First-principles data

With r2SCAN+rVV10, we obtain for a surface Si atom (bonded to 4 Ni and Si, and to B of the adsorbate; 0.1 Å above the adsorbate-free surface's top heavy atom) beside reacted BCl3 (split into BCl2 (on Ni and Si) and Cl (on Si)) on clean (010) face of orthorhombic NiSi (Pnma, shortest axis b) (coverage 0.89 per nm²) (remark: the thin slab distorts; the surface is metastable, as it has a lower form; other products may be lower) a smallest bonded Si–Ni distance of 2.30 Å, a Si-Ni bond length (max) of 2.42 Å, a length of the Si–Si bond of 2.49 Å and a Si–B bond length to the adsorbate of 2.12 Å.